optB88-vdW predicts that Re5Si in Cmmm (on the lattice of Re5Ga) has an average DOS within approximately ±0.2 eV of the Fermi level of 1.053 states/eV per atom.